DFT results

Crystal, Method, Result
H2Ge(NMe2)2 at 120 °C, "PySCF (B3LYP, small basis)", transition state energy E_TS on the oxide surface 0.20 eV; energy of reaction on the oxide -0.50 eV; log₁₀ S (selectivity for oxide) 8.74; base-10 logarithm of the coverage fraction on the slower surface -8.25
"SiMe3(OiPr), 220 °C", our DFT code (PBE-D3), "transition state energy E_TS on the oxide surface 0.83 eV; energy of reaction on the oxide -0.25 eV; log₁₀ S (selectivity for oxide) 2.72; log10 of the precursor exposure needed to coat the hole, in Pa·s 11.8; base-10 logarithm of the coverage fraction on the slower surface -2.24"
"GeMe3(OMe), 200 °C", "PySCF (B3LYP, small basis)", transition state energy E_TS on the oxide surface 0.80 eV; energy of reaction on the oxide -0.23 eV; log₁₀ S (selectivity for oxide) 7.66; base-10 logarithm of the coverage fraction on the slower surface -7.18
"GeH2Me(NMe2), 100 °C", B3LYP-D3(BJ), transition state energy E_TS on the oxide surface 0.00 eV; energy of reaction on the oxide -0.49 eV